Computed values

Calculations on the recoil ejection of HfF from the surface of fluorinated monoclinic HfO₂(001) with a bridging-F coverage of 7.6 nm⁻² (single trajectory, E_recoil = 14.26 eV, HfF with its bridging ligands kicked collectively along the outward normal, 4 Hf–O + 1 Hf–F + 1 F–Hf bonds to the surface, Hf depth 1.13 Å below the top atom, cell area 1.06 nm², 0 K, leaving fragment = kicked atoms + ligands still attached − any lost) with r²SCAN molecular dynamics (remark: may be off, as the trajectory didn't conserve energy well) yield a M_frag (atomic spheres) at 15.18 fs of 0.00 μB, a M_frag (atomic spheres) at 31.57 fs of 0.00 μB, a M_frag (atomic spheres) at 49.51 fs of 0.00 μB, a M_frag (atomic spheres) at 69.26 fs of 0.00 μB, a M_frag (atomic spheres) at 98.45 fs of 0.00 μB and a M_frag (atomic spheres) at 137.65 fs of 0.00 μB.